Calculated properties

Hf2WSb [P4/mmm] was studied in r2SCAN, where its in-plane ρ0 × λ (⊥ c) equals 15.21 10⁻¹⁶ Ω m² and its bulk resistivity × MFP, c direction equals 8.512 10⁻¹⁶ Ω m².
hexagonal TaGe [P6̄m2, hexagonal] was studied in LDA, where its in-plane ρ0 × λ (⊥ c) equals 10.93 10⁻¹⁶ Ω m² and its bulk resistivity × MFP, c direction equals 11.91 10⁻¹⁶ Ω m².
La2AsTe [P4/mmm] was studied in r2SCAN, where its in-plane ρ0 × λ (⊥ c) equals 21.41 10⁻¹⁶ Ω m² and its bulk resistivity × MFP, c direction equals 22.79 10⁻¹⁶ Ω m².
Within PBEsol, trigonal AuWTi [P3̄m1, trigonal] is found to have an in-plane ρ0 × λ (⊥ c) of 15.17 10⁻¹⁶ Ω m², a bulk resistivity × MFP, c direction of 9.628 10⁻¹⁶ Ω m², a polycrystalline Poisson's ratio ν (Hill average) of 0.348, a polycrystalline longitudinal elastic wave velocity vl of 4.455 km/s, an isotropic aggregate VS of 2.151 km/s and a Debye temperature from elastic constants of 286.0 K.
Within r2SCAN, tetragonal Pt₃Rh [P4/mmm, tetragonal] is found to have an in-plane ρ0 × λ (⊥ c) of 3.740 10⁻¹⁶ Ω m², a bulk resistivity × MFP, c direction of 4.505 10⁻¹⁶ Ω m² and an E − E(Pm3̄m) of 0.80 meV per atom.
Ni2CuAl [P4/mmm] was studied in r2SCAN, where its in-plane ρ0 × λ (⊥ c) equals 23.11 10⁻¹⁶ Ω m² and its bulk resistivity × MFP, c direction equals 12.56 10⁻¹⁶ Ω m².
Within PBEsol, Cu3Si [I4/mmm] is found to have an in-plane ρ0 × λ (⊥ c) of 8.796 10⁻¹⁶ Ω m² and a bulk resistivity × MFP, c direction of 10.69 10⁻¹⁶ Ω m².
tetragonal Al₂NiTi [P4/mmm, tetragonal] was studied in PBEsol, where its in-plane ρ0 × λ (⊥ c) equals 11.62 10⁻¹⁶ Ω m² and its bulk resistivity × MFP, c direction equals 13.75 10⁻¹⁶ Ω m².